{"compound": "Pd(111) (clean surface)", "system": "surface Pd atom (bonded to H and 9 Pd; level with the adsorbate-free surface's top heavy atom; one of 6 alike) beside reacted SiH4 (split into SiH (on Pd) and 3 × H (on Pd)), coverage = 0.95/nm2", "method": "r2SCAN ΔSCF on r2SCAN+rVV10 geometries", "remark": "its lab check passed, but had no case like this; other products may be lower", "Pd 3d5/2 binding energy (referenced to the Fermi level, calibrated to one measured line) [eV]": 335.13, "Pd 3d5/2 relative binding energy (substrate line set to zero) [eV]": 0.04, "Pd 3d5/2 CLS in the initial-state approximation, relative to the substrate peak [eV]": -0.25, "Pd 3d5/2 core-level shift from the substrate line (final-state part only) [eV]": 0.29}